Ag3CuNi2Sn2 (space group Amm2), neutral antisite Ni on the Cu sublattice, 32 atoms/cell / r²SCAN / N(E) within ~0.4 eV of EF 0.454 states/eV per atom
Al3NPAs (space group Imm2), neutral As interstitial, 30 atoms/cell / vdW-DF-C09 / net spin magnetisation per cell 0.934 μ_B / maximum site-projected spin moment 0.346 μ_B
cubic Laves phase SrPd2 (space group Fd-3m) / GGA-PBE / N(E) within ~0.4 eV of EF 0.430 states/eV per atom
ZrO2 (space group Ccce), Y incorporated on the Zr sublattice, (110)-oriented, in-plane biaxial strain of +2%, 1 of 8 sites doped / GGA-PBEsol / net spin magnetisation per cell 0.933 μ_B / maximum site-projected spin moment 0.044 μ_B
Zr3Si3N8 (space group Pm) / LDA / ΔEf -1.46 eV per atom
Pb3Zr2TiO9 (space group P3m1) / GGA-PBEsol / ΔEf -2.51 eV per atom
TlBiSeTe (space group R3m), neutral vacancy on the Bi sublattice, 28-site supercell, all Δμ = 0 relative to the elemental phases / LDA / E_form 2.44 eV
beta-MoSi2 (space group P6222), (0001) surface, t_film = 8.8 Å / GGA-PBE / work function 4.16 eV; vs experiment: MoSi2 (I4/mmm): work function = 4.5 eV (approximate mid-value of reported values)
Sb2SSeTe (space group P21/m) / SevenNet-0 (machine-learned potential) / softest optical mode frequency at q = 0 (negative if unstable) 22.29 cm-1
ordered Cd0.75Zn0.25S (space group P-42m), (001) biaxial strain, ε∥ = -0.5% / PBE0 / calculated largest energy gap near the Fermi level 3.063 eV / calculated highest occupied to lowest unoccupied eigenvalue gap 3.063 eV
alpha-quartz GeO2 (space group P3121), (0001) surface, 7.7 Å film / PW91 / ionisation energy 8.11 eV
SnSb2S2Te2 (space group R3m), two-dimensional (2D) nanosheet, 1 ML / HSE / calculated minimum direct band gap 0.661 eV
Te2GeO6 (space group P21/c) / HSE / calculated minimum direct band gap 5.333 eV
TaNb2VO8 (space group C222) / GGA-PBE / N(E) within ~0.4 eV of EF 0.373 states/eV per atom / spin polarisation in the vicinity of the Fermi level -18.73 % / maximum site-projected spin moment 1.618 μ_B
TiSiO4 (space group C2) / GGA-PBEsol / ΔEf -2.93 eV per atom
MnZn3 (space group P63/mmc), (0001) surface, t_film = 6.5 Å / GGA-PBE (remark: doubtful) / N(E) within ~0.2 eV of EF 0.429 states/eV per atom / spin polarisation in the vicinity of the Fermi level -12.01 %